Calculated properties

CCSD(T)//ωB97X-D3(BJ) gives gaseous MoCl4Br (name: bromotetrachloromolybdenum) (remark: not checked against measurements) an adiabatic ionization energy of 9.06 eV, a vertical electron affinity of 3.78 eV, an adiabatic electron affinity of 4.21 eV and an anion vertical detachment energy of 4.29 eV.
ωB97M-V//ωB97X-D3(BJ) gives gaseous Hf(allyl)(NMe2)2 (name: (allyl)bis(dimethylamido)hafnium) (remark: not checked against measurements) an adiabatic ionization energy of 5.35 eV.
B2GP-PLYP-D3(BJ)//ωB97X-D3(BJ) gives gaseous VCl3(NHtBu) (name: (tert-butylamido)trichlorovanadium) (remark: not checked against measurements; the double hybrid and the other functionals disagree; spin-contaminated; the ion is at best metastable) an adiabatic ionization energy of 6.76 eV.